First-principles data

a substrate-free HfO2 film with a thickness of 6 cation layers, cut parallel to the (010) plane of the polar Pca21 crystal (polar axis c, 2×1 cell, bare, doped with 1 La for Hf and 1 interstitial H per 53 Å² cell, dopants in the middle layers) was studied in r2SCAN+rVV10 (remark: not checked against measurements; the k-mesh can miss a band edge), where its E_vac − E_VBM at the face with the higher vacuum level before doping equals 7.47 eV, its ionisation energy at the face with the lower vacuum level before doping equals 8.16 eV, its EA, face with the higher undoped vacuum level equals 3.76 eV, its χ at the face whose vacuum level was lower before doping equals 4.44 eV and its calculated energy gap (counting any surface states) equals 3.71 eV. a free-standing (110) film of 6 cation layers cut from rutile (P42/mnm) TiO2 (2×1 cell, bare, doped with 1 Si for Ti per 38 Å² cell, dopants in the outermost cation layer) was studied in one-shot HSE06 on r2SCAN+rVV10 orbitals and geometries (remark: not checked against measurements; the k-mesh can miss a band edge), where its IE (dopant-side face) equals 8.38 eV and its ionization potential on the side away from the dopants equals 8.29 eV. Within one-shot HSE06 on r2SCAN+rVV10 orbitals and geometries, a substrate-free ZrO2 film with a thickness of 6 cation layers, cut parallel to the (100) plane of the polar Pca21 crystal (polar axis c, 1×2 cell, bare, doped with 2 Ga for Zr and 1 O vacancy per 51 Å² cell, dopants in the second cation layer) (remark: not checked against measurements; includes the doped film's leaving its phase; the k-mesh can miss a band edge) is found to have an IE (dopant-side face) of 8.25 eV, an ionization potential on the side away from the dopants of 8.26 eV, a depth of the conduction band minimum below the vacuum level of the face near the dopants of 3.07 eV, an EEA at the face opposite the dopant side of 3.08 eV and a calculated energy gap (counting any surface states) of 5.18 eV. a freestanding (101)-oriented tetragonal ZrO2 (P42/nmc) thin film with a thickness of 6 cation layers (indexed on a 3.6 × 3.6 × 5.2 Å cell, bare, doped with 2 Sm for Zr and 1 O vacancy per 45 Å² cell, dopants in the second cation layer) was studied in one-shot HSE06 on r2SCAN+rVV10 orbitals and geometries (remark: not checked against measurements; the k-mesh can miss a band edge; 4f levels left out), where its IE (dopant-side face) equals 6.75 eV, its ionization potential on the side away from the dopants equals 7.89 eV, its depth of the conduction band minimum below the vacuum level of the face near the dopants equals 1.55 eV, its EEA at the face opposite the dopant side equals 2.69 eV and its calculated energy gap (counting any surface states) equals 5.20 eV. a freestanding (101)-oriented tetragonal Hf0.5Zr0.5O2 (P42/nmc) thin film with a thickness of 6 cation layers (indexed on a 3.6 × 3.6 × 5.2 Å cell, Hf and Zr in alternate planes, with 2 H2O taken up on each face, doped with 2 N for O and 1 O vacancy per 45 Å² cell, dopants in the middle layers) was studied in r2SCAN+rVV10 (remark: not checked against measurements; sensitive to the arrangement of H; the k-mesh can miss a band edge), where its E_vac − E_VBM at the face with the higher vacuum level before doping equals 5.97 eV, its ionisation energy at the face with the lower vacuum level before doping equals 6.29 eV, its EA, face with the higher undoped vacuum level equals 2.47 eV, its χ at the face whose vacuum level was lower before doping equals 2.79 eV and its calculated energy gap (counting any surface states) equals 3.50 eV. a (100) slab in vacuum with 6 cation layers cleaved from bulk α-PbO2-type GeO2 (space group Pbcn) (indexed on a 4.3 × 5.3 × 4.8 Å cell, with 3 H2O taken up on each face per 25 Å² cell) was studied in r2SCAN+rVV10 (remark: the same calculation in HSE06 missed its lab check; some molecules are loosely bound and turn easily; sensitive to the arrangement of H; the k-mesh can miss a band edge), where its bulk-based ionization potential (IP) of the surface with higher E_vac equals 7.36 eV and its IE from the bulk valence band edge (lower-E_vac face) equals 7.27 eV. Within one-shot HSE06 on r2SCAN+rVV10 orbitals and geometries, a free-standing rutile (P42/mnm) SnO2(110) slab with 6 cation layers (2×1 cell, bare, doped with 2 Ga for Sn and 1 O vacancy per 43 Å² cell, dopants in the second cation layer) (remark: not checked against measurements; the k-mesh can miss a band edge) is found to have an IE (dopant-side face) of 8.64 eV, an ionization potential on the side away from the dopants of 8.64 eV, a depth of the conduction band minimum below the vacuum level of the face near the dopants of 6.30 eV, an EEA at the face opposite the dopant side of 6.30 eV and a calculated energy gap (counting any surface states) of 2.34 eV. Within r2SCAN+rVV10, a (10-10) slab in vacuum with 6 cation layers cleaved from bulk wurtzite ZnO (space group P6_3mc) (2×1 cell, bare, doped with 1 Be for Zn per 34 Å² cell, dopants in the outermost cation layer) (remark: not checked against measurements; the k-mesh can miss a band edge) is found to have an IE (dopant-side face) of 5.80 eV, an ionization potential on the side away from the dopants of 5.92 eV, a depth of the conduction band minimum below the vacuum level of the face near the dopants of 4.68 eV, an EEA at the face opposite the dopant side of 4.80 eV and a calculated energy gap (counting any surface states) of 1.12 eV.